At the DD-r²SCAN level, a substitutional magnesium impurity at the silicon site in alpha-quartz silica (P3_221) (net spin 1 μB at charge -1 and 0 μB at charge -2) shows a transition level above valence band (-1/-2) of 4.88 eV and a transition level below conduction band (-1/-2) of 5.70 eV.
At the HSE06 ΔSCF on r²SCAN+rVV10 geometries level, a surface O atom (bonded to La, and to Mo of the adsorbate; 1.8 Å above the adsorbate-free surface's top heavy atom) beside the adsorbed product of the step MoO2Cl2 → MoO2Cl* + Cl* on bare hexagonal La2O3(0001) (coverage 0.83 per nm²) (remark: its lab check passed, but had no case like this; the product may have lower forms; a little less sure, as it converged slowly) shows a core-level O 1s binding energy (from the vacuum level of the adsorbate-free surface, calibrated to one measured line) of 534.37 eV.
According to LAK ΔSCF on r²SCAN geometries, an In atom (neighbours O at 2.14, 2.15, 2.20, 2.25 and 2.26 Å; H at 1.78 Å; nearest metal Zn at 3.00 Å; 1.78 Å from the defect) at interstitial H (charge -1; as H on metal; nearest metals In at 1.8 Å, Ga at 2.2 Å, Zn at 2.3 Å, In at 3.1 Å and In at 3.3 Å) in a-In–Ga–Zn–O with cation ratio In:Ga:Zn = 3:1:2 (remark: not checked against measurements; a learned potential made the glass; usually not the lowest form at this charge; without the cell's charged background, about 0.2 eV higher per unit of positive charge) has a core-level In 3d binding-energy shift (relative to its element's mean in the defect-free film) of -0.46 eV.
According to HISS, an O vacancy with added 2 Cl near the interface of amorphous Al2O3 on amorphous InGaZnO4 (0.2 Å into the amorphous InGaZnO4 from interface 1) (remark: one site in one model; a lower structure may be missing; not checked against measurements) has a passivation reaction energy (negative if exothermic) exchanging atoms with Cl2 molecules (Fermi level at mid-gap of amorphous InGaZnO4) of 0.22 eV and a passivation reaction energy (negative if exothermic) from 2 HCl, releasing H2 (Fermi level at mid-gap of amorphous InGaZnO4) of 2.26 eV.
According to DFT (LDA), monoclinic (P21/c) ZrO2 with Ba on 3.12% of the cation sites and compensating vacancies on 1.56% of the O sites (stress-free, one quasi-random Zr31BaO63 cell) (remark: not checked against measurements) has a mean optical permittivity of 5.28.
According to DFT (r2SCAN), the bcc Mo(110) / 7.2 O atoms per nm² / hcp Ru(0001) junction (listed from the bottom up, matched at 14:15 surface cells, strained by up to 1.4%, each crystal's close-packed rows turned from the last one's by 11°) (remark: an idealized interface) has a net Bader charge per area of the O of -8.9 e/nm².
At the hybrid DFT (HSE06) level, Laves phase RbBi2 (r2SCAN structure) (remark: without dispersion, so weakly bound layers or chains may lie too far apart) shows a mean Fermi velocity of 12.9 ×10⁵ m/s.
At the r²SCAN+rVV10 level, the band of the antisymmetric deformation of SiH3 bonded to Si (2 modes per cell) at the reacting site after the step SiH4(g) → SiH3* + H* (at the two atoms of one dimer (bare Si and bare Si)) on clean Si0.5Ge0.5(001)-2×1 (2.5 nm² cell) (remark: the product may have lower forms) shows a harmonic wavenumber (intensity-weighted mean) of 934 cm-1 and a harmonic wavenumber with D in place of H of 670 cm-1.
According to optB88-vdW//rev-vdW-DF2, SiH2I2(ads) → SiHI2(ads) + H(ads) on Ni-terminated δ-Ni2Si(100) (axes b < a < c) (remark: the same calculation in rev-vdW-DF2 missed its lab check; it probably has a faster way to split) has an energy of the transition state relative to the gas-phase reactant of -2.28 eV.
According to PBEsol on HSE06 geometries, interstitial H (charge +1; 4.8 Å into the amorphous SiO2 from the interface; nearest its centre are H at 0.0 Å, O at 1.0 Å and O at 1.4 Å) in a stack of SiO2 on Si0.5Ge0.5(001) strained to Si (remark: atoms' shifts narrowly missed their lab check; one small model of the interface; the alloy is an ordered stand-in) has an initial-state Si 2p binding-energy shift caused by the defect (one atom 2.5 Å from the defect's centre) of 1.11 eV, an initial-state O 1s binding-energy shift caused by the defect (one atom 2.7 Å from the defect's centre) of 1.09 eV, an initial-state O 1s binding-energy shift caused by the defect (one atom 2.8 Å from the defect's centre) of 0.95 eV, an initial-state O 1s binding-energy shift caused by the defect (one atom 3.0 Å from the defect's centre) of 0.80 eV, an initial-state Si 2p binding-energy shift caused by the defect (one atom 3.1 Å from the defect's centre) of 0.84 eV and an initial-state O 1s binding-energy shift caused by the defect (one atom 3.2 Å from the defect's centre) of 1.02 eV.
According to rev-vdW-DF2 on r²SCAN+rVV10 geometries, single Cd atom on free-standing pristine h-BN monolayer (remark: the same calculation in r2SCAN+rVV10 missed its lab check) has a binding energy (at its deepest site, against the free atom, positive if bound) of 0.13 eV and an energy relative to the free atom (at the transition state for passing through) of 10.34 eV.
According to DFT (r2SCAN), Al_i migration in ditungsten carbide (P-31m) has a Bader charge of Al (in the lowest state) of 1.80 e, a magnetic moment of Al (in the lowest state) of 0.0 μB, a relaxation volume (in the lowest state) of 12.5 Å³, a shortest Al-C distance (in the lowest state) of 2.16 Å and a shortest Al-W distance (in the lowest state) of 2.45 Å.
According to RPBE//rev-vdW-DF2, atomic H on CH3-precovered Ru(0001) (6.9 CH3/nm²) (1.02 nm² cell) (remark: the same calculation in rev-vdW-DF2 missed its lab check on clean surfaces) has a formation energy (against H2(g)) of -0.20 eV and a change in adsorption energy from the clean surface (positive if weaker) of 0.27 eV.
According to r²SCAN ΔSCF on r²SCAN+rVV10 geometries, a C atom (in C9H24HfN3; bonded to 3 H and C; one of 3 alike) of the adsorbed product of the step N-H* + Hf(NEtMe)4 → N-Hf(NEtMe)3* + HNEtMe on AlN(10-10) with one NH2 on each surface Al atom and one H on each surface N atom (coverage 1.08 per nm²) (remark: not checked against measurements; the product may have lower forms) has a core-level C 1s binding-energy shift (relative to C bonded to 3 H and C in gaseous Hf(NEtMe)4) of -1.53 eV, an initial-state part of the C 1s shift (relative to C bonded to 3 H and C in gaseous Hf(NEtMe)4) of -0.47 eV and a final-state (screening) part of the C 1s shift (relative to C bonded to 3 H and C in gaseous Hf(NEtMe)4) of -1.06 eV.
According to a collision-limit estimate on r²SCAN-D4//PBE0-D3(BJ) with Lindemann falloff, the gas-phase reaction Ir(EtCp)(cod) → Ir(cyclo[C(CH2)CHCHCHCH])(cod) + CH3 (cod: 1,5-cyclooctadiene) (remark: not checked against measurements) has a log10 of an upper bound on the rate constant in s⁻¹ (300 °C, in 100 Pa of N2) of -7.7.
According to DFT (r2SCAN), a Ga atom (neighbours O at 1.82, 1.83, 1.86 and 1.92 Å; nearest metal In at 2.97 Å; 4.2 Å from the defect) at an O vacancy (charge +1; the missing O was bonded to 1 In, 1 Ga and 1 Zn; nearest metals In at 1.7 Å, Zn at 1.9 Å, Ga at 2.7 Å, Zn at 2.9 Å and Zn at 3.6 Å) in low-density non-crystalline InGaZnO4 (mass density 4.75 g/cm³) (remark: not checked against measurements; a learned potential made the glass; this method's Ga and In couplings were 30 to 70% too small in two measured radicals; the isotropic part lacks core polarization; this form is never the stable one in HSE06) has an isotropic ⁶⁹Ga hyperfine coupling of 86.3 MHz, a principal ⁶⁹Ga hyperfine value (smallest in size) of 82.5 MHz, a principal ⁶⁹Ga hyperfine value (middle in size) of 82.8 MHz and a principal ⁶⁹Ga hyperfine value (largest in size) of 93.5 MHz.
At the r²SCAN+rVV10 level, a gain peak (mostly the C-H stretch of CH3 bonded to N; the lower in wavenumber of 2 such) in the infrared difference spectrum (after less before, reacting groups only, field normal to the surface, 20 cm-1 line width) of the step N-H* + Hf(NMe2)4 → N-Hf(NMe2)3* + HNMe2 on β-Si3N4(0001) functionalized with NH2 at 6.0/nm² and NH at 6.0/nm² (1.5 nm² cell) (remark: such values missed their lab check in r2SCAN+rVV10; the product may have lower forms) shows a harmonic wavenumber of 2945 cm-1.
At the r²SCAN-D4/SMD//B3LYP-D4 with no outer waters level, the aqueous conversion of [Ti(C6H5O3)(OH)3(H2O)] (distorted octahedral, singlet, ligand bound by 1 carbonyl O and 1 phenolic O) to [Ti(C6H5O3)(OH)3] (trigonal bipyramidal, singlet, ligand bound by 1 carbonyl O and 1 phenolic O) (balanced by liquid water; ligand, in any protonation state: maltolate) (remark: not checked against measurements) shows a standard Gibbs energy change at 25 °C of 1.0 kJ/mol.
At the r²SCAN-D4/SMD//B3LYP-D4 with 12 explicit outer waters level, the aqueous half-reaction [SnF2(OH)4]²⁻ + 2 H⁺ + 2 e⁻ ⇌ [SnF2(OH)2]²⁻ + 2 H2O (remark: the method's mean absolute error on like measurements is 0.30 V) shows a standard reduction potential vs SHE of -0.08 V.
According to ωB97M-V/SMD//B3LYP-D4, Si–O bond cleavage in Si(OH)F2-OH by H2O in the aqueous phase (3 further explicit waters, in pure water, associative path) (remark: this method missed its lab check; a lower path may exist) has a Gibbs energy barrier at 25 °C (largest rise from the reactants or any minimum reached first) of 68.8 kJ/mol and a log10 of the Eyring rate per bond in s⁻¹ (25 °C, in pure water) of 0.7.
At the r²SCAN+rVV10 level, the reaction Ru(C6H6)(chd) → C12H13Ru* + H* (by C-H scission; Ru(C6H6)(chd) = (benzene)(1,3-cyclohexadiene)ruthenium) on amorphous MoO3 with 4.1 OH per nm² (a model of molybdenum's native oxide) (1.46 nm² cell) (remark: not checked against measurements; one patch of a glass that a learned potential made) shows a reaction energy (from the separated reactants to the adsorbed products) of -1.16 eV.
According to DFT (r2SCAN), amorphous Ru50Ta50 with one added Mg atom (relaxed from the largest voids, mean over sites) (remark: not checked against measurements; a learned potential made the glass) has a solution energy (against bulk Mg) of 0.88 eV.
At the ωB97M-V//r²SCAN+rVV10 level, the reaction [I]* + HfCp(NMe2)3 → NMe2* + [I]Hf(C5H5)(NMe2)2 (HfCp(NMe2)3 = (cyclopentadienyl)tris(dimethylamido)hafnium) at a full inhibitor layer of iodoethane (bound by EtI → C2H5* + I*; 1.7 per nm²) on non-crystalline HfO2 with 6.7 surface OH groups per square nanometer (1.19 nm² cell) (remark: not checked against measurements; from a constrained structure, not a true saddle; one patch of a glass that a learned potential made) shows a transition-state energy (relative to the separated reactants) of -0.02 eV and an activation barrier (from the adsorbed state) of 1.10 eV.
At the r²SCAN+rVV10 level, NH2 adsorbed on hydroxylated β-Ga2O3(010), with 5.8 terminal OH and 5.8 bridging OH per nm² (coverage 0.73 per nm², intact) shows a shortest bond from adsorbate N to surface Ga of 2.10 Å and a largest change in N-H bond length on adsorption of -0.006 Å.
At the DFT (r2SCAN) level, Rh vacancy in RhSi (Pnma) (remark: not checked against measurements; a lower path may exist) shows a migration volume (along a) of 3.8 Å³, a Vineyard attempt frequency (along a) of 49 THz and a magnitude of the saddle's imaginary frequency (along a) of 3.2 THz.
At the DFT (r2SCAN) level, tantalum nitride (Fm-3m) shows a Bader charge of Ta (on the site beside 6 N) of 1.91 e and a Bader charge of N (on the site beside 6 Ta) of -1.91 e.
According to B2GP-PLYP-D3(BJ)//ωB97X-D3(BJ), the gas-phase dissociative electron attachment e⁻ + Al(SiMe3)Cl2 → Al(SiMe3)Cl + Cl⁻ (remark: not checked against measurements) has a thermochemical threshold energy at 0 K of 1.45 eV.
According to ωB97M-V//ωB97X-D3(BJ), the gas-phase oxidative addition RhCl(CO)2 + H2 → RhH2Cl(CO)2 (remark: this method missed its lab check on activation energies) has a transition-state enthalpy at 298 K (relative to the separated reactants, singlet path, step 2 of 2) of -41.3 kJ/mol.
According to r²SCAN+rVV10//rev-vdW-DF2, flake-C10 adsorbed on Ir(211) (flake-C10: two fused rings of six bare carbon atoms) (remark: the same calculation in rev-vdW-DF2 missed its lab check) has a formation energy (against CH4(g) and H2(g)) of 17.20 eV.
At the hybrid DFT (HSE06) level, interstitial H near the interface of Si3N4 on the polar faces of GaN (5.4 Å into the GaN from interface 2, the N face, (000-1), of GaN against Si3N4, bonded to 1 Ga + 1 N at charge +1, bonded to 3 Ga at charge -1) (remark: one site in one model) shows a net spin moment (charge state -1) of 0.00 μB, a length of the H atom's shortest bond, to Ga (charge state -1) of 1.76 Å and an intrinsic atomic orbital (IAO) charge of the H atom (charge state -1) of -0.24 e.
According to DFT (r2SCAN), an O2 molecule at an interstitial site in amorphous InGaZnO with an In:Ga:Zn ratio of 1:2:1 (charge -2, as a peroxide ion, with O bonded to Ga at 1.92 Å, Ga at 2.03 Å, and O bonded to Ga at 1.89 Å) (remark: a learned potential made the glass; in a larger cell the conduction band may take its electrons) has a O-O bond length of 1.465 Å, a highest harmonic wavenumber of the defect's atoms, with the host held of 917 cm-1 and a mean Bader charge of that O of -0.70 e.
According to PBEsol + non-self-consistent spin-orbit coupling on rescaled r²SCAN geometries, a free-standing 0.9 nm thick (110) film of W (Im-3m) (4 atomic layers, 300 K, current along [001]) (remark: not checked against measurements) has a ballistic conductance per width of 15.0 G₀/nm, a ballistic conductance per cross-sectional area of 1.30 ×10¹⁵ S/m², a ratio to the bulk's ballistic conductance per area of 1.46 and a ratio to the bulk's conductivity (at the same constant relaxation time) of 1.20.